{"compound": "Hf4Ti4BiAsSb2", "space_group": "Amm2", "method": "HSE03", "remark": "doubtful: the cell and its end members may not have kept one structure", "energy relative to the composition-weighted average of Hf2Ti2BiSb and Hf2Ti2AsSb in their I4mm forms [meV/atom]": 26.92}